Within PBEsol, an isolated sheet of iron(II) chromate (+3% in-plane uniaxial strain perpendicular to the shortest lattice vector, other dimensions fixed) is found to have a mean NN distance of 1.883 angstrom, a vertical height h between the lowest and highest atoms of 1.865 angstrom, a minimum first-shell coordination distance d_min of Fe of 1.877 angstrom and a longest Fe–X distance (X = first-shell neighbor) of 1.921 angstrom. Cd5Ga3 in Pmmm (+3% equibiaxial strain in (010), other strain components zero) was studied in PBEsol, where its mean NN distance equals 3.053 angstrom, its minimum first-shell coordination distance d_min of Ga equals 3.037 angstrom and its longest Ga–X distance (X = first-shell neighbor) equals 3.444 angstrom. Within PBE, Ba2ZrSi2O8 in P4bm (+3% biaxial strain in the (001) plane, other dimensions held) is found to have a mean NN distance of 1.856 angstrom, a minimum first-shell coordination distance d_min of Si of 1.611 angstrom and a longest Si–X distance (X = first-shell neighbor) of 1.705 angstrom. Within PBEsol, AuAg2Sn3 in Fmm2 (-3% uniaxial strain along [100], other dimensions held) is found to have a mean NN distance of 2.803 angstrom, a minimum first-shell coordination distance d_min of Au of 2.845 angstrom and a longest Au–X distance (X = first-shell neighbor) of 2.904 angstrom.